First-principles data

A surface Ru atom (bonded to H and 9 Ru, and to Si of the adsorbate; 0.1 Å above the adsorbate-free surface's top heavy atom; one of 6 alike) beside reacted trisilylamine (split into H6NSi3 (on Ru) and 3 × H (on Ru)) on clean Ru(0001) (coverage 0.99 × 10¹⁴ cm⁻²) was studied in r²SCAN+rVV10 (remark: other products may be lower), where its bond length d(Ru-H) equals 1.82 Å, its smallest bond length d(Ru–Ru) equals 2.63 Å, its longest Ru–Ru bond equals 2.75 Å and its Ru–Si(ads) bond length equals 2.36 Å.